Calculations on monoclinic silicon diselenide (P2_1/c, no. 14) with r2SCAN+rVV10 yield a computed E_gap of 2.52 eV. Experiment gives SiSe2 (phase not stated) a band gap of 2.4 eV.
With HSEsol, we obtain for monoclinic Bi2Au2NaCs3 (C2/m, no. 12) a computed E_gap of 1.34 eV.
Calculations on monoclinic Mn3CuF8 (C2/m, no. 12) with r2SCAN+U yield an E_f of -2.60 eV per atom.
Calculations on orthorhombic Sn2PdNb2 (Pbcm, no. 57) with r2SCAN yield a volume per atom of 19.6 Å3/atom.